Calculated properties

- a-In–Ga–Zn–O with cation ratio In:Ga:Zn = 1:1:2, Zn atom (bonded to 4 O; 3.34 Å from the defect) at interstitial H (charge -1; as a hydroxyl; nearest metals Zn at 2.3 Å, Zn at 2.3 Å, Ga at 2.5 Å, Ga at 2.8 Å and In at 3.0 Å): r2SCAN (remark: such values missed their lab check; a learned potential made the glass; metals trap two of the electrons, and in HSE06 such forms are almost never as stable as charge +1) C_Q(⁶⁷Zn) 33.0 MHz, electric field gradient asymmetry parameter 0.17
- clean Si(001)-2×1, reaction SiH3CH3(g) → SiH2CH3* + H* (dissociative adsorption) at neighbouring atoms of two dimers in one row (bare Si and bare Si), 2.36 nm² cell: transition-state theory on r²SCAN+rVV10 (remark: this method missed its lab check on barriers; a state with two lone dangling bonds may have a lower, spin-polarized form) common logarithm of the rate constant in s⁻¹ for the adsorbed reactant to cross the barrier at 800 °C 10.2, common logarithm of the rate constant in s⁻¹ for the adsorbed reactant to cross the barrier at 1000 °C 10.6
- beta-trisilicon tetranitride, P_Si–H_i, net spin 0 μB at charge 0 and 1 μB at charge -1: HISS (remark: it has rearranged away from the named sites; one charge is never the lowest (negative U); from an extrapolated curve; such values missed their lab check) reorganization energy in charge state -1, from the optimized geometry of charge state 0 2.00 eV, HR factor, q = -1, starting at the q = 0 geometry 50
- the gas-phase ion-pair formation e⁻ + CHF2Cl → CHFCl⁺ + F⁻ + e⁻: PBE0-D3(BJ)//ωB97X-D3(BJ) (remark: not checked against measurements) minimum energy thermochemically required for the reaction at 0 K 10.18 eV
- substitutional N at the O site in a-InGaZnO with In:Ga:Zn = 5:1:3, at an O site originally bonded to Zn at 1.91 Å, Zn at 1.98 Å, In at 2.16 Å, In at 2.23 Å, Fermi level at the conduction band minimum, against ½N2 and ½O2: HSE06 (relaxed in HSE06) (remark: a learned potential made the glass; not checked against measurements, and a related check on crystals missed; one site in one model) ΔE_f (charge +1) 5.51 eV, ΔE_f (charge 0) 4.95 eV, ΔE_f (charge -1) 3.74 eV
- wet-etch step in which aqueous HF2⁻ breaks the Ge-Si bond of the SiGe cluster model Ge(SiH3)2(OH)-SiH3, 3 further explicit waters, etchant at 1 mol/L, direct path with no adduct: B3LYP-D4/C-PCM (remark: this method missed its lab check; a structure keeps a stray imaginary mode; ωB97M-V's barriers for Ge and SiGe are far above those from measured etch rates) free energy difference at 25 °C between the two points that fix the ωB97M-V barrier (upper minus lower) 166.9 kJ mol⁻¹
- 2H-aluminium nitride, As_Al, charge -3, spin 1/2, about C1 symmetry: r²SCAN on HSE06 geometries (remark: this charge is never the stable one) total spin population on the Al atoms 0.16 electrons, total spin population on the As atoms 0.44 electrons, total spin population on the N atoms 0.40 electrons
- zinc-blende gallium(III) arsenide, W_i, charge 0, atom: As with 4 Ga at 2.44 to 2.50 Å and 1 W at 2.85 Å, 2.9 Å from the defect: r2SCAN net Bader charge on As in the ground state -0.72 e, Δq_Bader(As) relative to the pristine bulk -0.05 e
- aqueous cleavage of the Ge-Si bond of Ge(OSiH3)(SiH3)2-SiH3 (a cluster model of SiGe under its native oxide) by water, 3 further explicit waters, in pure water, direct path with no adduct: ωB97M-V/SMD//B3LYP-D4 (remark: this method missed its lab check) reactant complex (RC) electronic energy relative to infinitely separated reactants -28.4 kJ mol⁻¹, electronic energy of the transition state relative to the separated reactants (Ge-O forms, Ge-Si breaks and H transfer) 125.7 kJ/mol, electronic energy of the product complex relative to the isolated reactants -35.8 kJ mol⁻¹
- carbon adatom on γ-phase TiAl(110) with Al as the outermost layer: r²SCAN+rVV10//rev-vdW-DF2 (remark: the same calculation in rev-vdW-DF2 missed its lab check; the slab's lower magnetic state isn't used) formation energy relative to CH4(g) and H2(g) 1.34 eV
- reaction H2* → 2 H* on Ru(0001) precovered with 1.3 cymene per nm², 1.59 nm² cell, cymene: p-cymene: rev-vdW-DF2 (remark: this method missed its lab check on clean surfaces' barriers; the top lies below the separated reactants or products) reverse E_a relative to isolated adsorbed products 0.79 eV, TS energy vs. gas-phase reactant -0.46 eV
- gaseous Cu(nacnac)(CNMe), CNMe: methyl isocyanide, nacnac: N,N'-dimethyl-2,4-pentanediiminato: PBE0-D3(BJ) R(Cu-N), central atom-ligand 1.932 Å, R(Cu-C), central atom-ligand 1.796 Å, central Cu atomic charge from intrinsic atomic orbitals 0.78 e, net Bader charge on the Cu center 0.66 e